{"formula": "Li3SmDy2Se6", "sg": "C2/m", "xc": "r2SCAN shifted to the HSE06 gap", "long-wavelength refractive index": 2.48, "clamped-ion dielectric permittivity ε(∞)": 6.13, "refractive index at a wavelength of 589 nm": 2.65, "optical anisotropy Δn in the long-wavelength limit": 0.110, "birefringence (λ = 589 nm)": 0.150, "direct optical absorption onset E_onset at 1 μm⁻¹ [eV]": 3.41}
{"formula": "RuRhIn₂", "sg": "P4/mmm", "xc": "DFT (r2SCAN)", "heat of formation [eV atom⁻¹]": -0.29}
{"formula": "Cs₂CuCdBr₆", "sg": "I4/mmm", "xc": "r2SCAN+rVV10", "n-type DOS effective mass [mₑ]": 6.1, "conduction-band effective DOS at 300 K [cm^-3]": 3.8e+20, "energy difference from the first conduction band to the next with the same spin [eV]": 2.01, "effective mass (holes) [mₑ]": 0.99, "valence-band density-of-states effective mass [mₑ]": 1.4, "valence band effective density of states N_v at 300 K [cm^-3]": 4e+19}
{"formula": "Cs₄SnGe₃Br₁₂", "sg": "Im3̄m", "xc": "r2SCAN+rVV10 shifted to the HSE06 gap", "long-wavelength refractive index": 2.64, "clamped-ion dielectric permittivity ε(∞)": 6.96, "refractive index at a wavelength of 589 nm": 2.82, "direct optical absorption onset E_onset at 1 μm⁻¹ [eV]": 0.81, "theoretical energy difference ΔE (absorption onset minus band gap) [eV]": 0.04, "direct optical absorption onset E_onset at 10 μm⁻¹ [eV]": 1.88}
{"formula": "La₃Cu₂Ag", "sg": "P3̄m1", "xc": "DFT (r2SCAN)", "La 5d projected DOS at the Fermi level (states/eV per La atom)": 0.98, "La 4f projected DOS at the Fermi level (states/eV per La atom)": 0.12, "Cu 3d projected DOS at the Fermi level (states/eV per Cu atom)": 0.11, "Ag 4d projected DOS at the Fermi level (states/eV per Ag atom)": 0.069}
{"formula": "BaIn₃Bi₂", "sg": "C2/m", "xc": "r2SCAN+rVV10", "heat of formation [eV atom⁻¹]": -0.36}
{"formula": "C₃H₅NO₃", "sg": "P2₁/c", "xc": "hybrid DFT (HSE06)", "theoretical direct band gap [eV]": 6.34, "theoretical band gap in the presence of spin-orbit coupling [eV]": 6.31}
{"formula": "CaPdAl₄", "sg": "Cmcm", "xc": "DFT (r2SCAN)", "electric field gradient (EFG) V_zz at calcium nuclei [×10²¹ V/m²]": 2.21, "Ca quadrupolar asymmetry parameter η_Q": 0.01, "modulus of the calcium nuclear quadrupole coupling e²Qq/h [MHz]": 2.18, "max. NQR freq. (Ca) [MHz]": 0.466, "electric field gradient (EFG) V_zz at palladium nuclei [×10²¹ V/m²]": 2.58, "Pd quadrupolar asymmetry parameter η_Q": 0.42}
{"formula": "C₁₀H₁₂CoN₂O₈S₂", "sg": "C2/c", "xc": "r2SCAN+rVV10 shifted to the HSE06 gap", "n (E ∥ b, λ = 589 nm)": 1.62, "refractive index at 589 nm for light polarized along a": 1.63, "n(589 nm, E ⊥ ab)": 1.74}
{"formula": "monoclinic LuOF", "xc": "hybrid DFT (HSE06)", "theoretical direct band gap [eV]": 6.55, "theoretical band gap in the presence of spin-orbit coupling [eV]": 6.43, "theoretical direct band gap with SOC [eV]": 6.52}
{"formula": "Pt3Ga7", "sg": "Im-3m", "xc": "DFT (r2SCAN)", "density of states at the Fermi energy [per eV per atom]": 0.23}
{"formula": "ordered ScSe₀.₅S₀.₅", "sg": "R3̄m", "xc": "DFT (r2SCAN)", "shortest Sc–S distance [Å]": 2.56, "shortest Sc–Se distance [Å]": 2.78}